Computed values

Within r2SCAN+U, α-V₂CoO₆ (space group C2/m) is found to have a growth of the moments for 1% more volume of 0.02 %.
Within r2SCAN, hexagonal CoBaO₃ is found to have a growth of the moments for 1% more volume of 0.07 %.
Ga₃Co₂Mn (space group P4/mmm) was studied in r2SCAN, where its growth of the moments for 1% more volume equals 2.84 %.